First-principles data

Q: What does optB88-vdW//rev-vdW-DF2 give for the decomposition of surface-bound CHC(O)CCHO to surface-bound CC(O)CCHO and hydrogen adatom on Ir(100) (remark: the same calculation in rev-vdW-DF2 missed its lab check)?
A: The reaction barrier measured from the adsorbed reactant is 1.11 eV.

Task: estimate the rev-vdW-DF2 result for the reaction Rh(MeCp)(chd)* → Rh(chd)* + (MeCp)* on Rh(111) precovered with 5.7 NH per nm² (1.57 nm² cell, chd: 1,3-cyclohexadiene) (remark: this method missed its lab check on clean surfaces' barriers; the barrier may be far too high, as the path may not begin at the reactant's lowest pose; DFT didn't follow the whole path).
Answer: reaction barrier measured from the adsorbed reactant 1.51 eV and ETS − E(gas-phase reactant) 0.66 eV